Computed values

ordered W$_{0.8}$Mo$_{0.2}$S$_{1.4}$Se$_{0.6}$ (space group Cm), neutral tungsten self-interstitial ($\mathrm{W_{i}}$), 30-atom supercell, referenced to the pure elements | HSE06 (remark: doubtful: it includes the strain energy of another functional's geometry) | formation energy: 4.8 eV
AuCo$_3$Sb$_{12}$ (space group R$\bar{3}$), neutral antisite cobalt on the antimony sublattice ($\mathrm{Co_{Sb}}$) (next to 2 Co), 32-atom supercell, referenced to the pure elements | MS-B86bl (remark: doubtful: it includes the strain energy of another functional's geometry) | formation energy: 1.8 eV